DFT results

HSE06 on r2SCAN geometries run on low-density a-InGaZnO4 model with ρ = 5.24 g·cm⁻³, O atom (bonded to 3 In and 1 Ga; to 2 In and 1 Ga without the defect; 3.25 Å from the defect) at an O vacancy (charge +2; the missing O was bonded to 1 In, 1 Ga and 1 Zn; nearest metals In at 2.2 Å, Zn at 2.7 Å, Ga at 2.8 Å, Zn at 3.0 Å and Zn at 3.2 Å) (remark: such values missed their lab check; a learned potential made the glass) finished: quadrupole coupling C_Q of ¹⁷O = 1.72 MHz
LAK on r2SCAN geometries run on In-Ga-Zn oxide (amorphous, 2:1:1 metal atomic ratio), O atom (bonded to 2 In and 1 Ga; 2.91 Å from the defect) at an O vacancy (charge 0; the missing O was bonded to 1 In, 1 Ga and 1 Zn; nearest metals Ga at 1.5 Å, In at 1.9 Å, Zn at 2.5 Å, Ga at 3.4 Å and Zn at 3.5 Å) (remark: such values missed their lab check; a learned potential made the glass) finished: quadrupole coupling C_Q of ¹⁷O = 3.01 MHz
LAK on r2SCAN geometries run on In-Ga-Zn oxide (amorphous, 2:1:2 metal atomic ratio), O atom (bonded to 2 In and 1 Zn; to 2 In and 2 Zn without the defect; 2.97 Å from the defect) at interstitial H (charge -1; as a hydroxyl; nearest metals Zn at 2.5 Å, In at 2.7 Å, Ga at 2.7 Å, Ga at 2.9 Å and Ga at 3.0 Å) (remark: such values missed their lab check; a learned potential made the glass; it may ionize in a larger cell; metals trap two of the electrons, and in HSE06 such forms are almost never as stable as charge +1; includes a lasting rearrangement of the glass) finished: quadrupole coupling C_Q of ¹⁷O = 3.76 MHz
r2SCAN run on amorphous Ga-Zn oxide (Ga:Zn = 5:1), O atom (bonded to 3 Ga; 2.71 Å from the defect) at an O vacancy holding two H (charge +2; as one H on metal and a hydroxyl; the missing O was bonded to 3 Ga; nearest metals Ga at 1.8 Å, Ga at 1.9 Å, Ga at 2.2 Å, Ga at 3.4 Å and Ga at 3.7 Å) (remark: such values missed their lab check; a learned potential made the glass) finished: quadrupole coupling C_Q of ¹⁷O = 5.64 MHz, field-gradient asymmetry η = 0.37
LAK on r2SCAN geometries run on amorphous Ga-Zn oxide (Ga:Zn = 1:5), O atom (bonded to 1 Ga and 3 Zn; 3.53 Å from the defect) at interstitial H (charge -1; as a hydroxyl; nearest metals Zn at 2.2 Å, Ga at 2.3 Å, Zn at 2.5 Å, Zn at 2.6 Å and Zn at 2.7 Å) (remark: such values missed their lab check; a learned potential made the glass; metals trap two of the electrons, and in HSE06 such forms are almost never as stable as charge +1; includes a lasting rearrangement of the glass) finished: quadrupole coupling C_Q of ¹⁷O = -2.74 MHz
HSE06 on r2SCAN geometries run on In-Ga-Zn oxide (amorphous, 4:2:3 metal atomic ratio), O atom (bonded to 2 In and 2 Zn at 1.93 to 2.38 Å), quenched sample no. 1, free of defects (remark: such values missed their lab check; a learned potential made the glass) finished: quadrupole coupling C_Q of ¹⁷O = 2.15 MHz
r2SCAN run on amorphous In-Zn oxide (In:Zn = 1:1), O atom (bonded to 4 In; 3.81 Å from the defect) at an O vacancy holding one H (charge +1; as H on metal; the missing O was bonded to 3 In and 1 Zn; nearest metals Zn at 2.0 Å, In at 2.2 Å, In at 2.2 Å, In at 2.7 Å and Zn at 3.3 Å) (remark: such values missed their lab check; a learned potential made the glass) finished: quadrupole coupling C_Q of ¹⁷O = -1.62 MHz, field-gradient asymmetry η = 0.19
LAK on r2SCAN geometries run on amorphous InZnO_x (In/Zn = 1/3), O atom (bonded to 4 Zn; 2.91 Å from the defect) at interstitial H (charge +1; as a hydroxyl; nearest metals Zn at 2.3 Å, Zn at 2.3 Å, Zn at 2.5 Å, Zn at 2.5 Å and In at 2.6 Å) (remark: such values missed their lab check; a learned potential made the glass) finished: quadrupole coupling C_Q of ¹⁷O = 5.15 MHz
HSE06 on r2SCAN geometries run on amorphous InZnO_x (In/Zn = 1/5), O atom (bonded to 1 In and 3 Zn at 1.99 to 2.12 Å), quenched sample no. 1, free of defects (remark: such values missed their lab check; a learned potential made the glass) finished: quadrupole coupling C_Q of ¹⁷O = -3.88 MHz
r2SCAN run on amorphous Ga-Zn oxide (Ga:Zn = 1:1), O atom (neighbours Ga at 1.88 Å (which has 4 O), Ga at 1.91 Å (4 O), Zn at 2.13 Å (4 O), Zn at 2.28 Å (4 O); 2.75 Å from the defect) at interstitial H (charge -1; as H on metal; nearest metals Zn at 1.6 Å, Ga at 2.6 Å, Zn at 2.6 Å, Zn at 3.0 Å and Ga at 3.1 Å) (remark: such values missed their lab check; a learned potential made the glass; usually not the lowest form at this charge; the sign means little, as η is near 1) finished: quadrupole coupling C_Q of ¹⁷O = -3.51 MHz, field-gradient asymmetry η = 0.95
HSE06 on r2SCAN geometries run on amorphous GaZnO_x (Ga/Zn = 1/2), O atom (bonded to 1 Ga and 3 Zn; 3.70 Å from the defect) at interstitial H (charge -1; as H on metal; nearest metals Zn at 1.6 Å, Zn at 1.8 Å, Ga at 2.8 Å, Ga at 2.9 Å and Ga at 3.1 Å) (remark: such values missed their lab check; a learned potential made the glass; usually not the lowest form at this charge) finished: quadrupole coupling C_Q of ¹⁷O = -4.02 MHz
LAK on r2SCAN geometries run on In-Ga-Zn oxide (amorphous, 2:2:1 metal atomic ratio), O atom (bonded to 1 In and 2 Ga at 1.82 to 2.15 Å), quenched sample no. 5, free of defects (remark: such values missed their lab check; a learned potential made the glass) finished: quadrupole coupling C_Q of ¹⁷O = 5.04 MHz